formula, system, functional, mixing enthalpy ΔH_mix with respect to Sb₂S₃ and Sb₂Se₃ in the same 2D structure [meV atom⁻¹]
Sb2Se2S, sheet, DFT-PBEsol, 3.52